DFT results

Q: What does DD-PBE0 on HSE06 geometries give for the N-H pair (N_O–H_i) in bixbyite indium sesquioxide (charge +1, spin 1/2, about C1 symmetry, nucleus: In with 4 O at 2.07 to 2.23 Å and 1 N at 2.15 Å, 2.15 Å from the atom with the most spin) (remark: this charge is never the stable one; the isotropic part lacks core polarization)?
A: The indium-115 isotropic HFC constant is -200 MHz and the axial component of the ¹¹⁵In hyperfine tensor, (A∥ − a_iso)/2 is -3.66 MHz.

Q: What does PBEsol on HSE06 geometries give for the Ga-O pair (Ga_Zn–O_i) in monoclinic InGaZnO4 (indium gallium zinc oxide) in P2/m (Ga and Zn ordered in rows, charge 0, spin 1/2, about C1 symmetry, nucleus: In with 6 O at 2.15 to 2.23 Å, 3.49 Å from the atom with the most spin) (remark: this charge is never the stable one; the isotropic part lacks core polarization)?
A: The indium-115 isotropic HFC constant is 2.24 MHz and the axial component of the ¹¹⁵In hyperfine tensor, (A∥ − a_iso)/2 is 0.31 MHz.